Calculated properties

r2SCAN+rVV10 predicts that BiSbS3 (Pnma) has a hole density of states mass of 2.9 m_e, an effective density of valence states at 300 K of 1.2e+20 per cm³ and a distance to the next valence band of 0.00 eV.

r2SCAN+rVV10 predicts that PaIBr (C2/m) has a hole density of states mass of 4.7 m_e, an effective density of valence states at 300 K of 2.6e+20 per cm³ and a distance to the next valence band of its spin of 0.00 eV.

r2SCAN+rVV10 predicts that KTl2NbO4 (potassium thallium niobium oxide) (Pmn21) has a hole density of states mass of 4.1 m_e, an effective density of valence states at 300 K of 2.1e+20 per cm³ and a distance to the next valence band of 0.53 eV.

r2SCAN+rVV10 predicts that C18H10FeN6Pd (Pnnm) has a hole density of states mass of 5.5 m_e, an effective density of valence states at 300 K of 3.2e+20 per cm³ and a distance to the next valence band of 0.00 eV.